When an O atom (bonded to 1 In and 2 Ga at 1.86 to 2.16 Å) (the lower in coupling of 2 such) in amorphous In-Ga-Zn-O (In:Ga:Zn = 1:2:1) (defect-free, quenched sample 4) is calculated with r²SCAN with semicore states (remark: such values missed their lab check; a learned potential made the glass), the ¹⁷O quadrupole coupling constant (C_Q) is 5.79 MHz.

We ran r²SCAN ΔSCF on r²SCAN+rVV10 geometries on a B atom (in B2H6; bonded to 4 H) of reacted B2H6 (rearranged) on bare Si(100), with buckled dimers (p(2×2)) (coverage 0.85 per nm²) (remark: its lab check passed, but had no case like this; other products may be lower) and found that its B 1s binding energy (referenced to the vacuum level of the adsorbate-free surface, calibrated to one measured line) is 194.24 eV.

We ran r²SCAN+rVV10 on Ta on the Hf sublattice at the 180° domain boundary on (010) in polar orthorhombic Hf0.5Zr0.5O2 (Pca2_1, No. 29) (with the tetragonal pattern kept and the polar layers in register, cations ordered in planes that alternate along c, charge +1, defect at (0, 0, 0) of the non-polar parent's cell, one defect per 53 Å² of wall, wall moving with oxygen staying in its cation tetrahedron) (remark: not checked against measurements; uncorrected for its images' field, which can attract the wall) and found that its energy barrier for the domain wall to step through the defect in the easier direction is 0.282 eV, its activation energy of the single wall step that crosses the defect, taken in the harder direction is 0.340 eV, its overall migration barrier of the domain wall past the defect in the easier direction is 0.346 eV and its overall barrier to wall passage through the defect, higher-barrier direction is 0.346 eV.

We ran RPBE-D3//r²SCAN+rVV10 on OH on GaN(0001) with the top Ga atoms 75% NH2- and 25% NH3-covered (coverage 0.95 per nm², intact) (remark: not checked against measurements; the slab has an unscreened polarization field; at best metastable, as a reacted form is lower in r2SCAN+rVV10) and found that its adsorption energy E_ads (negative = exothermic) is -0.69 eV.

We ran r²SCAN on an O atom (bonded to 1 In, 1 Ga and 1 Zn; 2.99 Å from the defect) at an O vacancy (charge +2; the missing O was bonded to 1 In and 2 Ga; nearest metals In at 2.2 Å, Ga at 3.0 Å, Ga at 3.0 Å, Zn at 3.1 Å and Ga at 3.4 Å) in amorphous In-Ga-Zn-O (In:Ga:Zn = 1:1:2) (remark: such values missed their lab check; a learned potential made the glass) and found that its ¹⁷O quadrupole coupling constant (C_Q) is 6.22 MHz and its electric-field-gradient (EFG) asymmetry η is 0.43.

When LuNi (Pnma) (r2SCAN structure, axes b < c < a) is calculated with LAK, the average Fermi velocity is 4.78 ×10⁵ m/s.

We ran r²SCAN+rVV10//rev-vdW-DF2 on the reaction Me-amd* → CH3NC(CH3)NCH2* + H* on Ni(111) (Me-amd: N,N'-dimethylacetamidinate) (remark: not checked against measurements) and found that its reaction energy for separately adsorbed reactants and products is -0.10 eV.

When Ru/Hf(0001) (single adatom) is calculated with transition-state theory on PBEsol (remark: the same calculation in r2SCAN+rVV10 missed its lab check on barriers), the single-path hopping rate in the most favorable direction at 25 °C is 1.4e+06 s⁻¹, the single-path hopping rate in the most favorable direction at 100 °C is 2.8e+07 s⁻¹, the single-path hopping rate in the most favorable direction at 250 °C is 8.3e+08 s⁻¹ and the single-path hopping rate in the most favorable direction at 400 °C is 5.4e+09 s⁻¹.

When the elementary step Ta(HBr)NBr2(ad) → TaNBr2(ad) + HBr(ad) on ε-TaN(10-11) terminated by N atoms is calculated with r²SCAN+rVV10//rev-vdW-DF2 (remark: this method puts whole depositions too far uphill), the reaction energy for separately adsorbed reactants and products is -0.78 eV.

When the reaction SiH2Cl2(g) → SiH2Cl* + Cl* (dissociative adsorption; SiH2Cl goes to the P atom and Cl to the Si atom) at the two atoms of one dimer (bare Si and bare P) on hydrogen-passivated (2×1) reconstruction of the silicon (001) surface, outside the reaction site (2.36 nm² cell) is calculated with transition-state theory on r²SCAN+rVV10 (remark: this method missed its lab check on barriers; a barrierless path may exist), the log10 k (s⁻¹) for barrier crossing from the adsorbed state, 800 °C is 7.3.

We ran transition-state theory on ωB97M-V//r²SCAN+rVV10 on the reaction [C2H5O]* + HfCl4 → Cl* + [C2H5O]HfCl3 at a full inhibitor layer of ethanol (bound by EtOH + OH* → C2H5O* + H2O; 4.7 per nm²) on non-crystalline Ta2O5 with 4.7 surface OH groups per square nanometer (1.27 nm² cell, gas at 10 Pa) (remark: not checked against measurements; in the adsorbed product the ligand only bridges to the surface; one patch of a glass that a learned potential made; the slab has a lower form; with estimated vibrations) and found that its Arrhenius-form activation energy for release of the gaseous product from the surface at 250 °C is 1.41 eV and its log10 k_des (k_des in s⁻¹) for the gaseous product at 250 °C is 5.7.

When a surface Mo atom (bonded to 2 O and 10 Mo, and to O of the adsorbate; 1.1 Å below the adsorbate-free surface's top heavy atom) beside reacted Si(OEt)4 (split into C6H15O3Si (on Mo and O) and C2H5O (on Mo)) on Mo(110)-(2×1)-O (θ = 1/2, 3-fold hollow sites) (coverage 0.89 per nm²) is calculated with PBEsol ΔSCF on r²SCAN+rVV10 geometries (remark: its lab check passed, but had no case like this; other products may be lower), the Mo 3d5/2 core-electron binding energy (CEBE) from EF on a scale anchored to one measured line is 228.36 eV and the Mo 3d5/2 BE shift from the substrate signal is 0.46 eV.